Computed values

PBEsol predicts that CsCl-type ScRu (remark: without LO-TO splitting) has a top zone-centre optical mode of 220 1/cm.